First-principles data

Fe3GaC in R-3m, j: 0.3, double counting: fixed, bands: r2scan, kelvin: 600; r2SCAN+DMFT at 600 K with J = 0.3 eV and a fixed double counting (remark: with mostly assumed scattering); paramagnetic DMFT electronic thermal conductivity at 600 K: 17.7 W/mK